Computed values

Compound & System & Method & Remark & +2/+1 trap level above the valence band edge of 4H-SiC [eV] & +2/+1 ionization level below the CBM of 4H-SiC [eV] & Thermodynamic charge-state transition energy (+2/+1) measured from the valence band top of amorphous SiO₂ [eV] & Thermodynamic transition level (+2/+1), energy below the conduction band minimum of amorphous SiO₂ [eV] & +1/0 trap level above the valence band edge of 4H-SiC [eV] & +1/0 ionization level below the CBM of 4H-SiC [eV] \\
\hline
C_Si defect near the polar-face SiO₂/4H-SiC interface & 0.8 Å into the 4H-SiC from interface 1, the Si face, (0001), of 4H-SiC against SiO2, at a site bonded to 3 C + 1 O & HSE06 & one site in one model; a metastable level; includes a wider rearrangement of the stack; its depth differs with its charge; this method missed its lab check & 0.84 & 2.30 & 3.01 & 4.46 & 0.16 & 2.98 \\